With HSE06, we obtain for Ca3CdHf4O12 (space group R3) a calculated band gap with spin-orbit coupling of 5.73 eV.